Simulation summary

| Crystal | System | Theory | Remark | Result |
|---|---|---|---|---|
| amorphous mixed oxide of indium, gallium and zinc in the atomic proportions 1:1:2 | O atom (bonded to 1 In and 2 Zn; 3.94 Å from the defect) at interstitial H (charge +1; as a hydroxyl; nearest metals Ga at 2.4 Å, Ga at 2.6 Å, In at 2.8 Å, Zn at 3.1 Å and In at 3.3 Å) | HSE06 on r2SCAN geometries | such values missed their lab check; a learned potential made the glass | ¹⁷O quadrupolar coupling constant C_Q 4.02 MHz |
| amorphous indium gallium oxide with an atomic In:Ga ratio of 2:1 | O atom (bonded to 1 In and 2 Ga; 3.52 Å from the defect) at interstitial H (charge +1; as a hydroxyl; nearest metals Ga at 2.5 Å, Ga at 2.6 Å, Ga at 2.6 Å, In at 2.8 Å and In at 2.9 Å) | HSE06 on r2SCAN geometries | such values missed their lab check; a learned potential made the glass; the sign means little, as η is near 1 | ¹⁷O quadrupolar coupling constant C_Q 4.71 MHz |
| amorphous mixed oxide of indium, gallium and zinc in the atomic proportions 10:1:1 | O atom (bonded to 3 In; 3.35 Å from the defect) at interstitial H (charge +1; as a hydroxyl; nearest metals In at 2.6 Å, In at 2.7 Å, In at 2.7 Å, Ga at 2.9 Å and In at 3.0 Å) | LAK on r2SCAN geometries | such values missed their lab check; a learned potential made the glass | ¹⁷O quadrupolar coupling constant C_Q 5.40 MHz |
| amorphous mixed oxide of indium, gallium and zinc in the atomic proportions 3:1:1 | O atom (bonded to 3 In; 3.45 Å from the defect) at an O vacancy (charge +2; the missing O was bonded to 3 In and 1 Ga; nearest metals Ga at 2.1 Å, In at 2.5 Å, In at 2.5 Å, In at 2.7 Å and In at 3.3 Å) | LAK on r2SCAN geometries | such values missed their lab check; a learned potential made the glass | ¹⁷O quadrupolar coupling constant C_Q 3.86 MHz |
| non-crystalline InGaZnO4 formed by cooling at 3 kelvin per picosecond | O atom (of a hydroxyl; neighbours Zn at 2.07 Å (which has 4 O), In at 2.22 Å (6 O), In at 2.29 Å (6 O); H at 0.975 Å; 0.97 Å from the defect) at interstitial H (charge -1; as a hydroxyl; nearest metals Zn at 2.3 Å, Zn at 2.5 Å, In at 2.6 Å, In at 2.6 Å and Ga at 3.0 Å) | LAK on r2SCAN geometries | such values missed their lab check; a learned potential made the glass; it may ionize in a larger cell; metals trap two of the electrons, and in HSE06 such forms are almost never as stable as charge +1 | ¹⁷O quadrupolar coupling constant C_Q -5.96 MHz; quadrupolar asymmetry parameter η_Q 0.32 |
| amorphous mixed oxide of indium, gallium and zinc in the atomic proportions 2:1:2 | O atom (bonded to 3 In; 3.23 Å from the defect) at an O vacancy holding one H (charge -1; as H on metal; the missing O was bonded to 2 In, 1 Ga and 1 Zn; nearest metals Zn at 1.9 Å, In at 2.0 Å, In at 2.5 Å, Ga at 2.6 Å and Zn at 3.2 Å) | DFT (r2SCAN) | such values missed their lab check; a learned potential made the glass; metals trap two of the electrons, and in HSE06 such forms are almost never as stable as charge +1 | ¹⁷O quadrupolar coupling constant C_Q 5.17 MHz; quadrupolar asymmetry parameter η_Q 0.19 |
| amorphous mixed oxide of indium, gallium and zinc in the atomic proportions 3:1:2 | O atom (bonded to 3 In and 1 Zn at 2.00 to 2.33 Å), pristine structure from quench run 1 | HSE06 on r2SCAN geometries | such values missed their lab check; a learned potential made the glass; the sign means little, as η is near 1 | ¹⁷O quadrupolar coupling constant C_Q -2.84 MHz |
| non-crystalline In2O3 | O atom (bonded to 4 In; 3.52 Å from the defect) at interstitial H (charge -1; as a hydroxyl; nearest metals In at 2.6 Å, In at 2.7 Å, In at 2.8 Å, In at 2.9 Å and In at 2.9 Å) | LAK on r2SCAN geometries | such values missed their lab check; a learned potential made the glass; it may ionize in a larger cell; metals trap two of the electrons, and in HSE06 such forms are almost never as stable as charge +1; includes a lasting rearrangement of the glass | ¹⁷O quadrupolar coupling constant C_Q -2.92 MHz |
| amorphous mixed oxide of indium, gallium and zinc in the atomic proportions 2:1:1 | O atom (bonded to 1 In, 2 Ga and 1 Zn; 2.48 Å from the defect) at interstitial H (charge -1; as H on metal; nearest metals Ga at 1.7 Å, Ga at 1.7 Å, Ga at 2.8 Å, Ga at 3.1 Å and Zn at 3.3 Å) | LAK on r2SCAN geometries | such values missed their lab check; a learned potential made the glass; usually not the lowest form at this charge | ¹⁷O quadrupolar coupling constant C_Q 4.14 MHz |
| amorphous In-Ga oxide (In:Ga = 1:1) | O atom (bonded to 1 In and 2 Ga; 3.63 Å from the defect) at interstitial H (charge -1; as H on metal; nearest metals In at 1.8 Å, Ga at 2.7 Å, In at 2.8 Å, Ga at 2.9 Å and Ga at 3.1 Å) | HSE06 on r2SCAN geometries | such values missed their lab check; a learned potential made the glass; usually not the lowest form at this charge | ¹⁷O quadrupolar coupling constant C_Q 5.44 MHz |
| amorphous Ga2O3 | O atom (bonded to 3 Ga; 3.39 Å from the defect) (the lower in coupling of 2 such) at an O vacancy (charge 0; the missing O was bonded to 3 Ga; nearest metals Ga at 1.7 Å, Ga at 1.9 Å, Ga at 3.1 Å, Ga at 3.2 Å and Ga at 3.7 Å) | LAK on r2SCAN geometries | such values missed their lab check; a learned potential made the glass; includes a lasting rearrangement of the glass | ¹⁷O quadrupolar coupling constant C_Q 4.71 MHz |
| amorphous In-Ga-Zn oxide (In:Ga:Zn = 4:2:3) | O atom (bonded to 2 In and 1 Zn; 3.22 Å from the defect) at an O vacancy holding one H (charge +1; as H on metal; the missing O was bonded to 1 In, 1 Ga and 1 Zn; nearest metals Ga at 1.8 Å, In at 2.1 Å, Zn at 2.4 Å, In at 3.2 Å and Zn at 3.3 Å) | DFT (r2SCAN) | such values missed their lab check; a learned potential made the glass | ¹⁷O quadrupolar coupling constant C_Q 5.05 MHz; quadrupolar asymmetry parameter η_Q 0.64 |